First-principles data

Crystal  Symmetry  Method  Remark  Result
Ca₆HfO₈  #225  r²SCAN  -  lowest optical phonon at the zone centre (negative if imaginary) 121.5 cm⁻¹; mean electronic relative permittivity 3.390; long-wavelength refractive index (mean over directions) 1.841; birefringence (extraordinary less ordinary index) 0.000
Mn₃HgS₂Se₂  #160  r²SCAN  not the ground state  magnetic moment 1.9 μB per atom